YSn (space group Cmcm) by OFR2 → volume 26.8 Å³/atom
Al5Cu4Ir (space group P4/m) by r2SCAN → resistivity at 300 K 14.2 μΩ cm
B11 AgTi, +2.4% uniaxial deformation along [110] by PBEsol (remark: without LO-TO splitting) → highest zone-center phonon 301 cm-1
CoIrNbRu (space group Pmmm), at p = 6 GPa by HISS → density of states within about 0.2 eV of the Fermi level 0.399 states/eV per atom, mean Fermi velocity 6.710 10⁵ m/s
S4VZr (space group Cm) by HSE06+D3(BJ) → bulk modulus 49 GPa
InN6Y5 (space group P2/m) by r2SCAN → hole mass (harmonic mean over directions) 0.459 m_e, highest zone-centre vibration of the computed cell 580.5 cm⁻¹
FeMnSnV (space group F-43m) by HSE06 → longitudinal speed of sound in a polycrystal 6.781 km/s, transverse speed of sound in a polycrystal 3.922 km/s, elastic Debye temperature 553.6 K
hexagonal-diamond germanium (space group P6_3/mmc) by B1WC → calculated smallest direct gap 0.524 eV
CdScY (space group I4mm) by PBEsol (remark: without LO-TO splitting) → highest zone-center phonon 165 cm-1
AuBrI5Na2Y (space group P1) by HSE06 (remark: without LO-TO splitting) → highest zone-center phonon 191 cm-1
IrW (space group P4/mmm) by PBEsol (remark: without LO-TO splitting) → highest zone-center phonon 159 cm-1
H6NaRuY (space group F-43m), -2.4% equibiaxial strain in (111) by B3LYP → calculated smallest direct gap 4.442 eV